{"formula": "In2Zn3O6", "sg": "R3m, No. 160", "xc": "HSE", "remark": "without LO-TO splitting", "top zone-centre optical mode [cm-1]": 712}
{"formula": "Ge3Si2", "sg": "R-3m", "case": "+4.5% biaxial strain in the (0001) plane, other dimensions held", "xc": "GGA-PBEsol", "remark": "without LO-TO splitting", "top zone-centre optical mode [cm-1]": 413}